Computed values

TiPt₂Se₆ (titanium platinum selenide) (space group P3̄m1) was studied in rev-vdW-DF2, where its calculated band gap equals 0.00 eV.
Within PBE, CsBiF₆ (cesium hexafluorobismuthate) (space group R3̄) (biaxial ε∥ = +0.5%, (0001) plane) (remark: without LO-TO splitting) is found to have a highest zone-center phonon frequency of 510 cm⁻¹.
Within PBE, Ag3NbSe4 (space group Imm2) (remark: doubtful: it includes the strain energy of another functional's geometry) is found to have an energy relative to the P-43m order of 172.9 meV/atom.
Ga₂PN (space group P4̄m2) was studied in PBE, where its lowest optical phonon at the zone centre (negative if imaginary) equals 126.7 cm⁻¹.
InAlGa2O6 (space group Cm) was studied in SCAN, where its mean electron effective mass equals 0.28 electron masses.
Ca₂PbCl₆ (calcium lead chloride) (space group P3̄m1) was studied in PBE (remark: without LO-TO splitting), where its highest zone-center phonon frequency equals 230 cm⁻¹.
Hg₅S₄Se (space group I4̄m2) was studied in PBEsol (remark: without LO-TO splitting), where its highest zone-center phonon frequency equals 264 cm⁻¹.
Ca2LaSiP (space group P4mm) was studied in SevenNet-0 (machine-learned potential), where its shear modulus (Hill average) equals 7.91 GPa, its Young's modulus (Hill average) equals 22.07 GPa, its elastic constant C11 equals 53.76 GPa, its elastic constant C12 equals 16.48 GPa, its elastic constant C13 equals 32.57 GPa and its elastic constant C33 equals 48.69 GPa.
Within LDA, Pb2SnTi3O9 (space group P4/mmm) (at 4 GPa) is found to have a calculated band gap of 1.15 eV.
Within PBEsol, LaInGa intermetallic (space group P6̄m2) (biaxial ε∥ = -0.75%, (101̄0) plane) is found to have a lattice constant c of 4.345 Å, a density of 7.040 g/cm³, a mean distance to the nearest neighbour of 2.857 Å, a shortest distance from In to its first shell of neighbours of 2.596 Å, a longest distance from In to its first shell of neighbours of 2.606 Å and a strain normal to the (10-10) plane of 0.438 %.
TaNbP2 (space group Pc) (Pc order with 75% unlike pairs) was studied in PBEsol, where its volume equals 15.5 Å³ per atom.
Within PBEsol, Zn3InAlO6 (space group R3m) is found to have a lowest optical phonon at the zone centre (negative if imaginary) of 53.86 cm⁻¹.
Within vdW-DF-cx, LiMg₆GaO₈ (lithium magnesium gallium oxide) (space group P4/mmm) (uniaxial strain ∥ [110]: -2%) is found to have a calculated band gap of 2.36 eV.
Within PBE+U, NdGd₃V₄O₁₆ (neodymium gadolinium vanadium oxide) (space group C222) is found to have a lattice constant a of 6.441 Å, a lattice constant b of 10.38 Å and a lattice constant c of 10.39 Å.
Sr₂ZrTiO₆ (strontium zirconium titanium oxide) (space group Amm2) was studied in PBEsol, where its calculated band gap equals 2.84 eV.
Within r²SCAN, Si₅C₃ (space group Pm) (external pressure of 12 GPa) is found to have a density of states within about 0.2 eV of the Fermi level of 0.214 states/eV per atom.